Simulation summary

We ran DFT-r2SCAN on YNi5Si2 in No. 71 and found that its Y 4d partial density of states at the Fermi level per eV per Y atom is 0.34, its Ni 3d partial density of states at the Fermi level per eV per Ni atom is 0.51 and its Si 3p partial density of states at the Fermi level per eV per Si atom is 0.28.

We ran DFT-r2SCAN on Cu2HfSeS2 in No. 12 and found that its second-order elastic constant C11 is 136 GPa, its second-order elastic constant C12 is 44.1 GPa, its second-order elastic constant C13 is 42.1 GPa, its second-order elastic constant C22 is 130 GPa, its second-order elastic constant C23 is 38.0 GPa and its second-order elastic constant C33 is 77.4 GPa.

When Tl2Dy2NpS6 in C2/m is calculated with r2SCAN+rVV10, the absolute local spin moment on Np with SOC included and 4f moments omitted is 2.80 μB.

We ran r2SCAN+rVV10 on BaAgAmSe3 in No. 63 and found that its average net Bader charge per Ag atom is 0.14 e, its average net Bader charge per Ba atom is 1.46 e, its average net Bader charge per Am atom is 1.61 e and its average net Bader charge per Se atom is -1.07 e.

When Bi2(AsO5)(OH) in Cm is calculated with r2SCAN shifted to the HSE06 gap, the direct absorption onset at α = 1 μm⁻¹ is 4.56 eV, the computed onset–gap separation (E_onset − E_gap) is 1.13 eV, the direct absorption onset at α = 10 μm⁻¹ is 4.99 eV, the 589 nm absorption coefficient due to k-conserving transitions is 0.00 per μm and the limiting efficiency of a 0.5-micrometre-thick solar cell based on the direct absorption spectrum is 0.0 %.

We ran r2SCAN+rVV10 on Cs2ThPuS4 in No. 10 and found that its net magnetization is 0.00 μ_B/atom.

When NaCoFeF6 in No. 163 is calculated with r2SCAN+U, the net magnetization is 0.00 μ_B/atom.

We ran DFT-r2SCAN on Ti2Fe5SiB2 in P4/mbm and found that its mean Ti Bader volume is 8.8 Å3, its mean Fe Bader volume is 11.3 Å3, its mean Si Bader volume is 11.8 Å3 and its mean B Bader volume is 8.1 Å3.

We ran DFT-r2SCAN on ScRh4PdGa2 in No. 123 and found that its σ_abs/V for a small spherical nanoparticle in water at λ = 400–700 nm is 13 μm²/μm³ and its σ_abs/V for a small spherical nanoparticle in water at λ = 700–1350 nm is 4.0 μm²/μm³.

We ran DFT-r2SCAN on FeNi in No. 12 and found that its mean Fe Bader volume is 11.1 Å3 and its mean Ni Bader volume is 11.3 Å3.

When Mo2AlC in No. 160 is calculated with DFT-r2SCAN, the bulk modulus B_0 is 205 GPa.

We ran r2SCAN+rVV10 on RbCdIrCl6 in No. 149 and found that its ab-plane hole mass is 5.8 m_0 and its hole effective mass along the c axis is 11 m_0.

We ran r2SCAN+rVV10 on Ag3SbSe4 in No. 31 and found that its conduction-band density-of-states effective mass is 0.14 m_0, its 300 K effective density of conduction-band states N_C is 1.3e+18 cm⁻³, its ΔE to next CB is 0.63 eV, its effective mass of holes is 1.1 m_0, its valence-band density-of-states effective mass is 3.6 m_0 and its hole effective density of states (Nv) at 300 K is 1.7e+20 cm⁻³.

When V2MnSi in No. 40 is calculated with DFT-r2SCAN, the bulk modulus B_0 is 150 GPa.

When RbNaMnI4 in P21/m is calculated with r2SCAN+U+rVV10, the E_form is -1.24 eV atom⁻¹.

We ran DFT-r2SCAN on VCoAs in No. 216 and found that its density of states at the Fermi level is 0.80 per eV per atom.